crystal; system; functional; remark; result
bare W(110); "reaction MoO2(acac)2 → C10H13MoO6* + H* (by C-H scission; MoO2(acac)2 = bis(acetylacetonato)dioxomolybdenum) at a full inhibitor layer of aniline (bound by aniline → C6H6N* + ½ H2; 2.7 per nm²), 1.48 nm² cell, gas at 10 Pa"; transition-state theory on rev-vdW-DF2//r2SCAN+rVV10; "not checked against measurements; with estimated vibrations"; log10 k_fwd (k_fwd in s⁻¹, adsorbed reactant) at 250 °C -6.0
non-crystalline HfO₂ with an areal fluorine density of 6.7 atoms nm⁻²; "reaction [C4H9S]* + MoCl5 → Cl* + [C4H9S]MoCl4 at a full inhibitor layer of butanethiol (bound by BuSH + F* → C4H9S* + HF; 4.2 per nm²), less one molecule per cell,, supercell area of 1.19 nm²"; HSE06-D3(BJ)//r2SCAN+rVV10; "not checked against measurements; from a constrained structure, not a true saddle; one patch of a glass that a learned potential made; the slab has a lower form; the top may be a constrained point on the way into the layer"; transition-state energy relative to the separated reactants -0.61 eV
bare copper(111); "tris(tert-butoxy)(hydroxy)silane adsorbed on a full inhibitor layer of butanethiol (bound by BuSH → C4H9S* + ½ H2; 6.1 per nm²), supercell area of 1.48 nm²"; r2SCAN+rVV10; -; "shortest H(molecule)–H(inhibitor) distance 1.91 Å; height of the precursor Si atom above the topmost heavy atom of the undisturbed layer 3.6 Å; net QTAIM (Bader) charge of the adsorbed species -0.01 e"
bare ruthenium(0001); "reaction HfCp2Me2 → C12H15Hf* + H* (by C-H scission; HfCp2Me2 = bis(cyclopentadienyl)dimethylhafnium) at a full inhibitor layer of (dimethylamino)trimethylsilane (bound by SiMe3(NMe2) → SiC5H14N* + ½ H2; 1.9 per nm²), cell footprint 1.57 nm², gas pressure set to 10 Pa"; transition-state theory on r2SCAN+rVV10; "not checked against measurements; assumes that the H is carried off; the inhibitors move aside, over an unknown barrier; with estimated vibrations"; "log10 of the net turnover frequency in s⁻¹ at 150 °C, neglecting competing reactions 0.4; log10 of the net turnover frequency in s⁻¹ at 250 °C, neglecting competing reactions -0.3; log10 of the net turnover frequency in s⁻¹ at 350 °C, neglecting competing reactions -0.8"
a-Al₂O₃ (7.2 OH nm⁻²) bearing Ru(chd)(CO)₂* from Ru(chd)(CO)₃ → Ru(chd)(CO)₂* + CO; H2 adsorbed, supercell area of 1.11 nm²; transition-state theory on rev-vdW-DF2//r2SCAN+rVV10; "not checked against measurements; one patch of a glass that a learned potential made; the slab has a lower form"; decadic logarithm of the molecular desorption rate constant in s⁻¹ at 450 °C 13.2
amorphous SiO2 with 4.1 OH per nm², carrying the product of O-H* + Mo(MeCp)(CO)2(NO) → O-Mo(CO)2(NO)* + MeCpH; reaction Mo(CO)2(NO)* + H2 → MoH(CO)2(NO)* + H* (with that H on an atom that held the fragment), cell footprint 1.45 nm², gas pressure set to 10 Pa; transition-state theory on HSE06-D3(BJ)//r2SCAN+rVV10; "not checked against measurements; one patch of a glass that a learned potential made; the product can fall back, so it assumes a further step that takes 1 s; the slab has a lower form; with estimated vibrations"; "log10 of the net turnover frequency in s⁻¹ at 150 °C, neglecting competing reactions -17.2; log10 of the net turnover frequency in s⁻¹ at 250 °C, neglecting competing reactions -16.0; log10 of the net turnover frequency in s⁻¹ at 350 °C, neglecting competing reactions -15.2; log10 of the net turnover frequency in s⁻¹ at 450 °C, neglecting competing reactions -14.6"
clean (100) surface of TiN; "reaction [C8H17O3P]H* + Ru(EtCp)2 → [C8H17O3P]Ru(EtCp)* + EtCpH (Ru(EtCp)2 = bis(ethylcyclopentadienyl)ruthenium) at a full inhibitor layer of octylphosphonic acid (bound by OctPO3H2 → PC8H18O3* + ½ H2; 5.0 per nm²), supercell area of 1.78 nm²"; rev-vdW-DF2//r2SCAN+rVV10; "not checked against measurements; from a constrained structure, not a true saddle"; transition-state energy relative to the separated reactants 8.04 eV
amorphous WO3 with 4.1 OH per nm² (a model of tungsten's native oxide); "reaction [C4H9O3P]H* + MoO2Cl2 → [C4H9O3P]MoO2Cl* + HCl at a full inhibitor layer of butylphosphonic acid (bound by BuPO3H2 + OH* → PC4H10O3* + H2O; 1.4 per nm²), less one molecule per cell,, 1.46 nm² cell, gas at 10 Pa"; transition-state theory on ωB97M-V//r2SCAN+rVV10; "not checked against measurements; a chelated product may be lower; a lower path may exist; from a constrained structure, not a true saddle; one patch of a glass that a learned potential made; the products lie above the transition state; the separated products may be too high; with estimated vibrations"; "log10 of the net turnover frequency in s⁻¹ at 250 °C, neglecting competing reactions -0.3; log10 of the net turnover frequency in s⁻¹ at 400 °C, neglecting competing reactions 0.1; log10 of the net turnover frequency in s⁻¹ at 550 °C, neglecting competing reactions 0.1"
a-MoO₃ (4.1 OH nm⁻²), modelling the native oxide of molybdenum, bearing the surface product of O-H* + MoOF₄ → O-MoOF₃* + HF; reaction MoOF3* + H2 → MoHF3(OH)*, supercell area of 1.46 nm²; rev-vdW-DF2//r2SCAN+rVV10; "not checked against measurements; one patch of a glass that a learned potential made; the precursor's own reaction is doubtful"; adsorbed-product state energy with respect to the isolated reactants 1.05 eV
Cu₂O(100) slab with 5.6 bridge-bonded OH per nm² (native Cu oxide model); "reaction Ru(EtCp)2 → C14H17Ru* + H* (by C-H scission, and then H2O leaves to the gas; Ru(EtCp)2 = bis(ethylcyclopentadienyl)ruthenium) at a full inhibitor layer of 3-hexyne (bound by hexyne + H* → C6H11*; 2.8 per nm²), supercell area of 1.43 nm²"; rev-vdW-DF2//r2SCAN+rVV10; "not checked against measurements; from a constrained structure, not a true saddle; the highest top is that of the by-product's leaving"; "transition-state energy relative to the separated reactants 1.88 eV; activation barrier from the adsorbed state 2.51 eV; energy of an earlier top, at which the bonds change (relative to the separated reactants) 1.61 eV"
bare Mo(110); "reaction [C8H18O3P]* + Mo(CO)6 → [C8H18O3P]Mo(CO)5* + CO at a full inhibitor layer of octylphosphonic acid (bound by OctPO3H2 → PC8H18O3* + ½ H2; 5.9 per nm²), less one molecule per cell,, 1.54 nm² cell, gas at 10 Pa"; transition-state theory on optB88-vdW//r2SCAN+rVV10; "not checked against measurements; from a constrained structure, not a true saddle; the final products' energy is unknown; the reference layer relaxed to a lower form; with estimated vibrations"; "log10 of the net turnover frequency in s⁻¹ at 150 °C, neglecting competing reactions -66.7; log10 of the net turnover frequency in s⁻¹ at 250 °C, neglecting competing reactions -54.6; log10 of the net turnover frequency in s⁻¹ at 350 °C, neglecting competing reactions -46.4"
H-terminated Si(110) (one H per top-layer Si atom); reaction Si-H* + Ru(tmm)(CO)3 → Si-Ru(CO)3(tmm·H)* (Ru(tmm)(CO)3 = tricarbonyl(trimethylenemethane)ruthenium), supercell area of 1.25 nm²; rev-vdW-DF2//r2SCAN+rVV10; "r2SCAN+rVV10 missed its lab check on barriers; from a constrained structure, not a true saddle"; "activation barrier from the adsorbed state 1.61 eV; transition-state energy relative to the separated reactants 1.25 eV"